First-principles data

compound	symmetry	system	functional	remark	electron effective mass [m_e]	measured
antifluorite potassium selenide	-	(001) biaxial strain, ε = +3%	GGA-PBEsol	-	0.32	-
Cd2Zn3S4Se	R3m, rhombohedral	under 1 GPa pressure	r2SCAN+rVV10	-	0.17	-
InGa3AlP5	Cm, monoclinic	in the unit cell of InGa3AlAs5	r2SCAN+rVV10	-	0.07	-
Sr2ScNbO6	Amm2, orthorhombic	-	WC	-	0.84	-
lithium metatitanate	C2/c, monoclinic	-	GGA-PBE	-	1.02	-
HfTi3O8	P2	+1% biaxial strain in the (001) plane	GGA-PBE	doubtful	3.60	-
Na2TaNbO6	R3, rhombohedral	-	r²SCAN	-	0.62	-
K3GaSe3	P21/c, monoclinic	-	GGA-PBE	-	0.29	-
TiSiO4	P2	+4.5% shear strain between [100] and [001]	WC	doubtful	4.63	-
SnSi2O6	C222	on the lattice of GeSi2O6	GGA-PBE	-	0.64	-
cubic perovskite cesium cadmium fluoride	-	+2.4% uniaxial strain parallel to [001]	r²SCAN	-	0.42	-
cesium strontium iodide	Pm-3m, cubic	-	GGA-PBEsol	-	0.33	-
Ga3PAs2	Cc, monoclinic	(010) biaxial strain, ε = +0.75%	r²SCAN	-	0.07	-
NaNbS2	P63/mmc, hexagonal	+3% biaxial strain parallel to (10-10), zero out-of-plane strain	GGA-PBE	doubtful	0.56	-
Pb4Nb2O9	P-3m1, trigonal	under 4 GPa pressure	r²SCAN	-	0.68	-
InScZnO4	R3m, rhombohedral	-	GGA-PBEsol	-	0.26	-
hafnium silicate	P-6m2, hexagonal	(0001) biaxial strain, ε = -1.5%	GGA-PBEsol	-	0.66	-
SnBiInTe4	-	isolated sheet, under an in-plane biaxial strain of +1.5%	GGA-PBE	-	0.27	-
Cu3In2AlO6	C2/m, monoclinic	-1% uniaxial strain parallel to [100]	GGA-PBEsol	-	0.51	-
Sr2OCl2	Cmmm, orthorhombic	under 1.5 GPa pressure	r²SCAN	-	0.63	-
gamma-stannous fluoride	P41212, tetragonal	-	LDA	-	0.65	-
NaLiS	P63/mmc, hexagonal	-	GGA-PBE	-	0.30	-
MgZn4O5	R-3m, rhombohedral	-	GGA-PBE	-	0.20	-
Ba2SrZr3O9	Pmm2, orthorhombic	-	r²SCAN	-	0.52	-
AgZn2GaO4	P2/m, monoclinic	+2.4% uniaxial strain parallel to [001]	GGA-PBEsol	-	0.38	-
Ba3HfZr2O9	Cmmm, orthorhombic	(001) biaxial strain, ε = +1.5%	GGA-PBEsol	-	0.48	-
In2Ga3ScN6	P3m1, trigonal	-	GGA-PBEsol	-	0.14	-
anatase titanium dioxide	-	(100) biaxial strain, ε = -1.6%	GFN1-xTB (tight binding)	doubtful	1.05	unstrained TiO2 (anatase, I41/amd): electron mass 1 m_e (approximate)
NaY2FeO6	R-3, rhombohedral	-1.5% uniaxial strain parallel to [0001]	mBJ	-	2.76	-
Ba3ZrSn2O9	P-3m1, trigonal	-	GGA-PBEsol	-	0.33	-
MgCdHgSe3	P3m1, trigonal	(11-20) biaxial strain, ε = +0.8%	GGA-PBEsol	doubtful: the gap is so narrow that the bands may be inverted	0.04	-
InSc3Al2N6	Cm, monoclinic	-	GGA-PBEsol	-	0.68	-